Computed values

We ran HSE06 on r²SCAN geometries on an In atom (bonded to 6 O at 2.08 to 2.58 Å) in am-InGaZnO₄ (non-defective cell, melt-quench realization 3) (remark: such values missed their lab check, which had only other elements; a learned potential made the glass) and found that its quadrupole coupling C_Q of ¹¹⁵In is 423 MHz.